Q: What does r²SCAN give for BaCd2Cl6 (barium cadmium chloride) [P-31m, trigonal] (species: Cl2)?
A: The ΔE for Cl2 release is 4.13 eV per molecule and the first-step weight loss due to Cl2 release is 24.7 %.